## Cu2MoS4 (space group P-42m), Tm on Cu's site, in the growth that favours it most
r²SCAN+rVV10 with HSE06 band edges results
remark: further charges may be stable
formation energy at the VBM for charge state +2: 1.59 eV
formation energy at the VBM for charge state +1: 2.25 eV
formation energy at the VBM for charge state 0: 3.71 eV

## tetragonal Ag2CdSiSe4 (space group I-42m, #121), Li_Cd defect, at the allowed chemical potentials that minimize its formation energy
r²SCAN+rVV10 with HSE06 band edges results
remark: further charges may be stable
defect formation energy at mid-gap: 0.00 eV

## orthorhombic antiperovskite Sr3SiO, O_i defect, at the allowed chemical potentials that minimize its formation energy
r²SCAN+rVV10 with HSE06 band edges results
remark: further charges may be stable
defect formation energy at mid-gap: 1.15 eV

## Cu3PS4 (space group Pmn21), Li on Cu's site, site 2a at 0 0.15 0, in the growth that favours it most
r²SCAN with HSE06 band edges results
remark: further charges may be stable
formation energy at the VBM for charge state 0: 0.03 eV
formation energy at the VBM for charge state -2: 4.08 eV

## hexagonal La(CO3)F(10-10) surface (space group P-62m, #189), terminated by O over C, from the bulk band edges
r²SCAN results
valence band maximum below the vacuum level: 6.21 eV

## rhombohedral BiCuP2Se6 (space group R-3, #148)
r²SCAN+rVV10 results
E_exf per unit area: 17.4 meV Å⁻²
exfoliation energy: 65 meV atom⁻¹
electrostatic potential step across the monolayer: 0.29 eV

## monoclinic Hf4AlSi4(11-2) surface (space group C2/m, #12), terminated by half a plane of Al over Si
r²SCAN results
half the trace of the surface stress tensor (tensile positive): 2.0 N/m

## ThCo (space group Cmcm), (010) surface, ending in Th over Co
r²SCAN results
E_vac − EF: 2.69 eV

## KH3Se2O8 (space group P21/c), F on O's site, site 4e at 0.38 0.22 0.88, in equilibrium with the phases into which the crystal would decompose
r²SCAN with HSE06 band edges results
defect formation energy at mid-gap: 0.78 eV

## tetragonal ordered Mg0.5Hg0.5SnP2 (space group I-4, #82), Vac_Hg defect
r²SCAN+rVV10 with HSE06 band edges results
remark: further charges may be stable
free-to-bound emission linewidth at 300 K (electron capture in charge state +1): 0.31 eV

## monoclinic Na3DyCl6 (space group P21/c, #14), Vac_Cl defect, on the 4e position, fractional coordinates 0.25, 0.69, 0.42
DD-RSH-CAM results
remark: 4f levels left out
(+/0) thermodynamic transition level above the valence band edge: 6.76 eV
(+/0) thermodynamic transition level below the conduction band edge: 2.12 eV
(0/-) thermodynamic transition level above the valence band edge: 7.14 eV
(0/-) thermodynamic transition level below the conduction band edge: 1.74 eV

## monoclinic Ca2MnHfO6(010) surface (space group P21/c, #14), terminated by O over O and Ca
r²SCAN+U results
atom-projected moment m of the Mn atoms closest to the surface: 2.41 Bohr magnetons

## rhombohedral BiAlF6(11-20) surface (space group R-3, #148), terminated by F over 2 F, from the bulk band edges
r²SCAN results
electron affinity: 3.00 eV

## orthorhombic GaTeCl (space group Pnnm, #58), Cr_Ga defect, at the allowed chemical potentials that minimize its formation energy
r²SCAN+rVV10 with HSE06 band edges results
defect formation energy at mid-gap: 1.61 eV

## thortveitite-type Mn2P2O7 (space group C2/m), (11-1) surface, ending in half a plane of O over O and Mn
r²SCAN+U results
atom-projected moment m of the Mn atoms closest to the surface: 4.06 Bohr magnetons

## monoclinic PdTe2O5(11-2) surface (space group C2/c, #15), terminated by O over O and O
r²SCAN+rVV10 results
depth of empty surface states below the conduction band minimum: 0.22 eV
half the trace of the surface stress tensor (tensile positive): 1.0 N/m

## orthorhombic Ti3SiO(010) surface (space group Cmcm, #63), terminated by half a plane of O over Ti
r²SCAN results
half the trace of the surface stress tensor (tensile positive): -0.4 N/m

## TiNb5C4 (space group C2/m), (100) surface, ending in Nb2C over TiNbC2
r²SCAN results
half the trace of the surface stress tensor (tensile positive): 2.2 N/m

## CuI (space group P-3m1), (01-11) surface, ending in Cu over I
r²SCAN+rVV10 results
surface formation energy: 0.20 J/m2

## hexagonal Hf2N2Se (space group P63/mmc, #194), Tb_Hf defect
HSE results
remark: 4f levels left out
(0/-) thermodynamic transition level above the valence band edge: 0.01 eV
(0/-) thermodynamic transition level below the conduction band edge: 1.46 eV

## monoclinic K3CaHP2O8(001) surface (space group C2/m, #12), terminated by half a plane of KH over O, from the bulk band edges
HSE results
electron affinity: -0.56 eV

## wurtzite ZnSe (space group P63mc), Li on Zn's site
r²SCAN with HSE06 band edges results
(0/-) thermodynamic transition level above the valence band edge: 0.11 eV
(0/-) thermodynamic transition level below the conduction band edge: 2.35 eV
expt.: ZnSe (F-43m): defect level above the valence band = 114 meV, or 0.114 eV (for Li, acceptor), defect level above the valence band = 114 meV (for Li, acceptor, cation site)

## monoclinic Ca2B6O11 (space group P21/c, #14), C_O defect, on the 4e position, fractional coordinates 0.11, 0.64, 0.03
r²SCAN with HSE06 band edges results
remark: further charges may be stable
number of unpaired electrons (q = +4): 0.00
number of unpaired electrons (q = +2): 0.00
number of unpaired electrons (q = +1): 1
number of unpaired electrons (q = 0): 2
number of unpaired electrons (q = -1): 1
number of unpaired electrons (q = -2): 0.00

## triclinic Cu2ZnSnSe3S (space group P1, #1), Sb_Sn defect
r²SCAN with HSE06 band edges results
(+/0) thermodynamic transition level above the valence band edge: 0.55 eV
(+/0) thermodynamic transition level below the conduction band edge: 0.36 eV